{"formula": "AgF6K2Li", "sg": "Fm-3m, no. 225", "xc": "DFT-r2SCAN", "computed E_gap [eV]": 1.1}